{"compound": "α-cristobalite SiO₂(101) with a trimethylsiloxy grafting density of 2.4 nm⁻² and 2.4 OH groups per nm²", "system": "band of the rock of CH3 bonded to Si (mixed with the Si-C stretch of CH3 bonded to Si; the 3rd highest in wavenumber of 3 such; one mode per cell) at the reacting site before the step O-H* + HfCl4 → O-HfCl3* + HCl, lateral cell size 1.6 nm²", "method": "PBEsol", "remark": "such values missed their lab check in r2SCAN+rVV10; one of several forms of this termination", "harmonic frequency [cm-1]": 672}